Simulation summary

LiBaBi (P6₃/mmc), (11-20)-oriented surface, 5.0 Å slab; r2SCAN; IP 2.8 eV
Co4PtAl5 (P4/mmm), neutral Co-on-Al antisite (site 3 of 3), 40-atom cell, from the pure elements; SOGGA (remark: doubtful: it includes the strain energy of another functional's geometry); formation energy 2.1 eV